Simulation summary

Nb$_3$ZrBi$_2$P$_2$ (space group P3m1, no. 156) | HSE06 | ΔE$_f$: -0.7 eV per atom